Task: estimate the DFT-r2SCAN result for the Σ59 (7-13)[11-2] symmetric tilt grain boundary in rock-salt TiN.
Answer: d_min(N-N) 2.56 Å, nearest-neighbor N-Ti distance (shortest) 1.96 Å and d_min(Ti-Ti) 2.80 Å